| crystal | case | method | interatomic distance r(In-P) for the bond to the departing group [Å] | unsigned wavenumber of the imaginary mode [cm^-1] |
|---|---|---|---|---|
| fourth transition state in the aqueous oxidation of the In-P bond of In(OH)2(H2O)-PH2 (a cluster model of InP) by H2O2 | 1 further explicit water, etchant at 1 mol/L, multistep oxidation; at this point: In-P breaks | B3LYP-D4/C-PCM | 3.251 | 55 |